Simulation summary

SiHCl3 on bare C-type (bixbyite) In2O3(111), coverage 0.56 per nm², reacted: split into SiHCl2 (on O) and Cl (on In), 1 Si-Cl bond opened; RPBE-D3//r2SCAN+rVV10 (remark: not checked against measurements; other products may be lower); reactive adsorption energy from the gas (negative if exothermic): -2.57 eV
GeH4 on pristine rutile-type TiO2(110), coverage 0.87 per nm², reacted: split into GeH3 (on O) and H (on O), 1 Ge-H bond opened; RPBE-D3//r2SCAN+rVV10 (remark: not checked against measurements; electrons probably enter the slab's conduction band, so it's sensitive to the cell and method; depends on the slab's thickness; other products may be lower); reactive adsorption energy from the gas (negative if exothermic): -0.68 eV
acetylacetone (enol) adsorbed on hydroxylated monoclinic ZrO2(001), with 7.5 bridging OH per nm², coverage 0.93 per nm², reacted: split into C5H7O2 (on Zr) and H (on O), 1 O-H bond opened; r2SCAN+rVV10 (remark: not checked against measurements; other products may be lower); reactive adsorption energy from the gas (negative if exothermic): -1.31 eV
XeF2 on unpassivated GaN(10-10), coverage 1.01 per nm², reacted: split into Xe (unbound) and 2 × F (on Ga), 2 Xe-F bonds opened; rev-vdW-DF2//r2SCAN+rVV10 (remark: not checked against measurements; other products may be lower); reactive adsorption energy from the gas (negative if exothermic): -4.35 eV
GaMe3 adsorbed on α-cristobalite SiO2(101) with 4.9 OCH3 per nm², coverage 0.61 per nm², reacted: split into GaC2H6 (on O) and C2H6 (with CH3 from the surface, unbound), 1 Ga-C bond opened; r2SCAN+rVV10 (remark: not checked against measurements; other products may be lower); reactive adsorption energy from the gas (negative if exothermic): -2.37 eV
adsorption structure of BF3 on bare, non-hydroxylated β-Si3N4(0001), coverage 0.67 per nm², reacted: split into BF2 (on N and Si) and F (on Si), 1 B-F bond opened; RPBE-D3//r2SCAN+rVV10 (remark: not checked against measurements; the surface is metastable, as it has a lower form; other products may be lower); reactive adsorption energy from the gas (negative if exothermic): -3.58 eV
hexafluorobutadiene adsorbed on bare bixbyite Y2O3(111), coverage 0.52 per nm², reacted: split into 2 × F (on Y) and C4F4 (on O and Y), 2 C-F bonds opened; rev-vdW-DF2//r2SCAN+rVV10 (remark: not checked against measurements; other products may be lower); reactive adsorption energy from the gas (negative if exothermic): -6.10 eV
SiH3(NMe2) adsorbed on bare Ni(100), coverage 1.04 per nm², reacted: split into SiC2H6N (on Ni) and 3 × H (on Ni), 3 Si-H bonds opened; vdW-DF2 (remark: the same calculation in r2SCAN+rVV10 missed its lab check); reactive adsorption energy from the gas (negative if exothermic): -2.26 eV
trifluoroacetylacetone (enol) adsorbed on Si(111), with one H on each top Si atom, coverage 0.87 per nm², reacted: C5H6O2F3 (with H from the surface, on Si), 1 O-H bond opened and 1 O-H bond formed; ωB97M-V//r2SCAN+rVV10 (remark: not checked against measurements; other products may be lower); reactive adsorption energy from the gas (negative if exothermic): -1.67 eV